optB86b-vdW on r2SCAN geometries gives interstitial Au (Au_i) diffusion in rhodium silicide [Pnma] (axes b < a < c) (remark: not checked against measurements) a migration barrier (along [010]) of 0.85 eV, a migration barrier (in all three dimensions) of 1.69 eV and a solution energy at the highest saddle (against bulk Au) of 4.46 eV.
DFT (r2SCAN) gives vacancy-mediated Ir diffusion in hafnium diboride [P6/mmm] (on Hf's site, paired with a vacancy of Hf) (remark: not checked against measurements; activation energies built on it missed their lab check) a migration barrier (within the (001) plane) of 4.99 eV, a upper bound on the migration barrier (in all three dimensions) of 8.36 eV and a top of the highest hop in which the guest moves (above the lowest guest-vacancy pair) of 2.58 eV.
PBEsol on r2SCAN geometries predicts that vacancy-mediated Fe diffusion in molybdenum disilicide [I4/mmm] (on Mo's site, paired with a vacancy of Mo) (remark: not checked against measurements; an upper bound; activation energies built on it missed their lab check) has a migration barrier (within the (001) plane) of 6.07 eV, a upper bound on the migration barrier (in all three dimensions) of 7.16 eV and a top of the highest hop in which the guest moves (above the lowest guest-vacancy pair) of 4.30 eV.
DFT (r2SCAN) gives vacancy-mediated Nb diffusion in copper dialuminide [I4/mcm] (on Al's site, paired with a vacancy of Al) (remark: not checked against measurements; activation energies built on it missed their lab check) a migration barrier (within the (110) plane) of 1.70 eV, a upper bound on the migration barrier (in all three dimensions) of 3.22 eV and a top of the highest hop in which the guest moves (above the lowest guest-vacancy pair) of 1.70 eV.
DFT (r2SCAN) predicts that Cd migration by the vacancy mechanism in NbC [Fm-3m] (on C's site, paired with a vacancy of C) (remark: not checked against measurements; activation energies built on it missed their lab check) has a migration barrier (in all three dimensions) of 2.96 eV and a top of the highest hop in which the guest moves (above the lowest guest-vacancy pair) of 2.64 eV.
DFT (r2SCAN) predicts that interstitial Cr (Cr_i) diffusion in molybdenum mononitride [Pnma] (axes b < c < a) (remark: not checked against measurements; the perfect host can distort, which makes this less sure) has a migration barrier (along [010]) of 3.41 eV, a upper bound on the migration barrier (within the (001) plane) of 3.58 eV, a upper bound on the migration barrier (in all three dimensions) of 3.90 eV and a solution energy at the highest saddle (against bulk Cr) of 8.23 eV.
DFT (r2SCAN) predicts that Zn migration by the interstitial mechanism in NbB2 [P6/mmm] (remark: not checked against measurements; the ideal crystal is unstable in this method) has a migration barrier (in all three dimensions) of 3.44 eV, a solution energy at the highest saddle (against bulk Zn) of 10.81 eV, an energy of the true interstitial above the lowest form, where it takes a host atom's site of 3.24 eV and a migration barrier as a true interstitial, never resting on a host atom's site of 0.20 eV.
optB86b-vdW on r2SCAN geometries predicts that interstitial Ga (Ga_i) diffusion in TiAlN2 [I4_1/amd] (an ordered alloy) (remark: not checked against measurements; a lower, disordered structure isn't counted) has a migration barrier (along [001]) of 0.75 eV, a migration barrier (in all three dimensions) of 0.82 eV and a solution energy at the highest saddle (against bulk Ga) of 11.41 eV.
DFT (r2SCAN) predicts that interstitial In (In_i) diffusion in tantalum disilicide [P6_222] (remark: not checked against measurements) has a migration barrier (along [001]) of 2.09 eV, a migration barrier (in all three dimensions) of 2.38 eV and a solution energy at the highest saddle (against bulk In) of 7.85 eV.
DFT (r2SCAN) gives interstitial In (In_i) diffusion in aluminum arsenide (path: the lowest for long-range travel, charge +1) (remark: not checked against measurements) a migration barrier of 0.63 eV.
RPBE gives diffusion of the pair of substitutional O and a vacancy on N sites along the Σ3 (112)[1-10] symmetric tilt grain boundary in rock-salt TiN (remark: not checked against measurements) a migration barrier (along [1-10]) of 2.33 eV, a migration barrier (along [11-1]) of 3.35 eV, a migration barrier in the easiest direction minus the bulk's of -0.68 eV and a migration barrier in the easiest direction minus the bulk's, plus the segregation energy of -1.65 eV.
hybrid DFT (HSE06) gives Ni migration by the interstitial mechanism in wurtzite BeO [P63mc] (path: the lowest for long-range travel within one plane, charge 0) (remark: not checked against measurements) a migration barrier of 0.44 eV.
hybrid DFT (HSE06) gives interstitial vanadium diffusion in alpha-calcium fluoride (path: the lowest for long-range travel, charge +2) (remark: depends on the cell's size; not checked against measurements) a migration barrier of 2.38 eV and a migration volume (positive if pressure raises the barrier) of 13.6 Å³.
optB86b-vdW on r2SCAN geometries gives vacancy-mediated Sn diffusion in RuTi [Pm-3m] (on Ru's site, paired with a vacancy of Ru) (remark: not checked against measurements; a structure wasn't relaxed in its final electronic state; an upper bound; activation energies built on it missed their lab check) a migration barrier (in all three dimensions) of 3.96 eV and a top of the highest hop in which the guest moves (above the lowest guest-vacancy pair) of 1.29 eV.
PBEsol on r2SCAN geometries gives vacancy-mediated Os diffusion in ruthenium aluminide [Pm-3m] (on Al's site, paired with a vacancy of Al) (remark: not checked against measurements; an upper bound; a lower path may be missing; activation energies built on it missed their lab check) a migration barrier (in all three dimensions) of 4.55 eV and a top of the highest hop in which the guest moves (above the lowest guest-vacancy pair) of 2.55 eV.
RPBE on r2SCAN geometries gives Sn migration by the vacancy mechanism in Ti2AlC [P63/mmc] (on Al's site, paired with a vacancy of Al) (remark: not checked against measurements; activation energies built on it missed their lab check) a migration barrier (within the (001) plane) of 0.82 eV and a top of the highest hop in which the guest moves (above the lowest guest-vacancy pair) of 0.74 eV.